Calculated properties

DD-PBE0 on r²SCAN geometries run on excess Ir atom in non-crystalline AlN, total cell charge 0, mean over cells of the lowest-energy site (remark: not checked against measurements; a learned potential made the glass) finished: dissolution energy with respect to a free Ir atom = -4.35 eV
r2SCAN run on RuAl (ruthenium aluminide) [Pm-3m], Sb at the Ru position (remark: not checked against measurements; may not be converged with the cell's size) finished: defect formation energy of dissolved Sb, chemical potentials fixed by bulk Sb and bulk Ru = 1.48 eV
PBEsol on r²SCAN geometries run on excess Au atom in non-crystalline Ta2N, optimized from starting points in the largest free-volume pockets, avg. over sites (remark: not checked against measurements; a learned potential made the glass; an estimate, as the glass settled further at some sites) finished: solution energy with bulk gold as the reference state = 0.42 eV
PBE0-D3(BJ) on r²SCAN+rVV10 geometries run on glassy In2O3, one H2O molecule, lowest-energy solute site in one amorphous cell, centred 2.03 Å from the nearest atom of the solute-free host, minimum solute–host separation r(H–O) = 1.31 Å (remark: not checked against measurements; a learned potential made the glass; bonds of the glass change; for the intact gas, which may also react with the glass; the energy may include a settling of the glass) finished: incorporation energy relative to the isolated gas species (negative if bound) = -0.09 eV
optB86b-vdW on r²SCAN geometries run on AuAl2 (purple plague) [Fm-3m], Ir at the Al position (remark: not checked against measurements) finished: defect formation energy of dissolved Ir, chemical potentials fixed by bulk Ir and bulk Al = 1.61 eV
optB86b-vdW on r²SCAN geometries run on TiB2 (titanium diboride) [P6/mmm], Bi at the B position (remark: not checked against measurements; may not be converged with the cell's size) finished: defect formation energy of dissolved Bi, chemical potentials fixed by bulk Bi and bulk B = 11.96 eV
r2SCAN run on ZrN [Fm-3m], Sb on Zr's site, rich limits set by the pure elements or spontaneous vacancies, ignoring other compounds (remark: not checked against measurements) finished: solution energy of Sb under Zr-rich conditions, relative to bulk Sb = 6.96 eV, solution energy of Sb under N-rich conditions, relative to bulk Sb = 4.74 eV
RPBE on r²SCAN geometries run on an extra V atom in amorphous Ni50Ta50, relaxed from the largest voids, mean over sites (remark: not checked against measurements; a learned potential made the glass) finished: solution energy with bulk vanadium as the reference state = 0.65 eV, transition-state solution energy for the easiest hop, relative to bulk vanadium = 1.78 eV
optB86b-vdW on r²SCAN geometries run on OsAl [Pm-3m], Au at the Al position, rich limits from the elemental reference phases or the onset of spontaneous vacancy formation, neglecting secondary compound phases (remark: not checked against measurements) finished: solution energy of Au under Os-rich conditions, relative to bulk Au = 2.10 eV, solution energy of Au under Al-rich conditions, relative to bulk Au = 2.83 eV
PBEsol on r²SCAN geometries run on Ta2C (tantalum hemicarbide) [P-3m1], Os at the Ta position, rich limits from the elemental reference phases or the onset of spontaneous vacancy formation, neglecting secondary compound phases (remark: not checked against measurements) finished: solution energy of Os under Ta-rich conditions, relative to bulk Os = 1.69 eV, solution energy of Os under C-rich conditions, relative to bulk Os = 0.69 eV
PBEsol on r²SCAN geometries run on nickel interstitial in amorphous SiBCN with 8% hydrogen, q = -1, E_F = E_g/2 above the VBM, average of the lowest-energy sites of all cells (remark: not checked against measurements; the glass is a bond-switching model; the guest binds to a flaw of the glass in some cells; the glass settled further in some cells) finished: solution energy with bulk nickel as the reference state = 1.10 eV, dissolution energy with respect to a free Ni atom = -4.36 eV
optB86b-vdW on r²SCAN geometries run on Nb4N3 [I4/mmm], Si at an interstitial site (remark: not checked against measurements) finished: E_sol(Si) vs. bulk Si = 2.89 eV
DD-PBE0 on r²SCAN geometries run on excess Ni atom in non-crystalline Ta2O5, total cell charge 0, mean over cells of the lowest-energy site (remark: not checked against measurements; a learned potential made the glass) finished: dissolution energy with respect to a free Ni atom = -2.04 eV
PBEsol on r²SCAN geometries run on an extra Zr atom in amorphous Ti38B25N37, relaxed from the largest voids, mean over sites (remark: not checked against measurements; a learned potential made the glass) finished: solution energy with bulk zirconium as the reference state = -1.67 eV
PBEsol on r²SCAN geometries run on V2AlC (vanadium aluminum carbide) [P6_3/mmc], Pt at the C position (remark: not checked against measurements) finished: dissolution energy of Pt with bulk Pt and diamond as reference states = 5.55 eV
r2SCAN run on extra Ga atom in amorphous SiO2 with one OH group per six Si, q = +3, E_F = E_g/2 above the VBM, average of the lowest-energy sites of all cells (remark: not checked against measurements; the glass is a bond-switching model) finished: solution energy with bulk gallium as the reference state = 5.79 eV, dissolution energy with respect to a free Ga atom = 2.95 eV
rev-vdW-DF2 on r²SCAN+rVV10 geometries run on glassy GeS2, one CO2 molecule, lowest-energy solute site in one amorphous cell, centred 3.4 Å from the nearest atom of the solute-free host, minimum solute–host separation r(O–S) = 3.19 Å (remark: not checked against measurements; a learned potential made the glass) finished: incorporation energy relative to the isolated gas species (negative if bound) = -0.37 eV
PBEsol on r²SCAN geometries run on RuTi [Pm-3m], Si at the Ru position (remark: not checked against measurements) finished: defect formation energy of dissolved Si, chemical potentials fixed by bulk Si and bulk Ru = 0.66 eV
optB86b-vdW on r²SCAN geometries run on TiTaN2 [I41/amd], Sn on Ta's site, an ordered alloy (remark: not checked against measurements) finished: defect formation energy of dissolved Sn, chemical potentials fixed by bulk Sn and bulk Ta = 5.09 eV
PBEsol on r²SCAN geometries run on Mo3Al [Pm-3n], Mn at the Al position (remark: not checked against measurements) finished: defect formation energy of dissolved Mn, chemical potentials fixed by bulk Mn and bulk Al = 1.46 eV
RPBE on r²SCAN geometries run on Ta2AlC [P63/mmc], Pd on Al's site (remark: not checked against measurements) finished: defect formation energy of dissolved Pd, chemical potentials fixed by bulk Pd and bulk Al = 0.10 eV
PBEsol on r²SCAN geometries run on an extra Zn atom in amorphous Na2Si2O5, charge +1, Fermi level at mid-gap, mean over cells' lowest sites (remark: not checked against measurements; a learned potential made the glass) finished: solution energy with bulk zinc as the reference state = 1.06 eV, dissolution energy with respect to a free Zn atom = -0.52 eV
HSE06 on r²SCAN geometries run on excess Pt atom in non-crystalline HfO2, total cell charge 0, mean over cells of the lowest-energy site (remark: not checked against measurements; a learned potential made the glass; the glass settled further in some cells) finished: dissolution energy with respect to a free Pt atom = -2.75 eV
DD-PBE0 on r²SCAN geometries run on excess Co atom in non-crystalline GeO2, total cell charge 0, mean over cells of the lowest-energy site (remark: not checked against measurements; a learned potential made the glass) finished: dissolution energy with respect to a free Co atom = -3.37 eV
HSE06 on r²SCAN geometries run on an extra Co atom in amorphous Y2Si2O7, charge 0, mean over cells' lowest sites (remark: not checked against measurements; a learned potential made the glass; the glass settled further in some cells) finished: dissolution energy with respect to a free Co atom = -0.79 eV
optB86b-vdW on r²SCAN geometries run on RhAl (rhodium aluminide) [Pm-3m], Re at the Rh position (remark: not checked against measurements) finished: defect formation energy of dissolved Re, chemical potentials fixed by bulk Re and bulk Rh = 1.71 eV
rev-vdW-DF2 on r²SCAN+rVV10 geometries run on amorphous GeO2, one triplet O2 molecule, at one cell's lowest site, centred 2.76 Å from the nearest atom of the undisturbed glass, closest contact O to O 2.87 Å (remark: not checked against measurements; a learned potential made the glass; the search can miss sites where the gas takes an electron or reacts) finished: incorporation energy relative to the isolated gas species (negative if bound) = -0.21 eV
r2SCAN run on MoC [P-6m2], Cd on Mo's site (remark: not checked against measurements) finished: defect formation energy of dissolved Cd, chemical potentials fixed by bulk Cd and bulk Mo = 5.40 eV
r2SCAN run on NbSi2 (niobium disilicide) [P6_222], Bi at the Si position (remark: not checked against measurements) finished: defect formation energy of dissolved Bi, chemical potentials fixed by bulk Bi and bulk Si = 2.98 eV
r2SCAN run on TiSi2 [Cmcm], interstitial In (remark: not checked against measurements; a lower, disordered structure isn't counted; it pushes an atom of Si off its site) finished: E_sol(In) vs. bulk In = 5.78 eV
optB86b-vdW on r²SCAN geometries run on TiAlN2 [I4_1/amd], In at the Al position, ordered phase of the alloy (remark: not checked against measurements) finished: defect formation energy of dissolved In, chemical potentials fixed by bulk In and bulk Al = 4.74 eV
RPBE on r²SCAN geometries run on Pd2Si (palladium silicide) [P-62m], Be at the Pd position, most stable of the symmetry-inequivalent sites (remark: not checked against measurements) finished: defect formation energy of dissolved Be, chemical potentials fixed by bulk Be and bulk Pd = 1.00 eV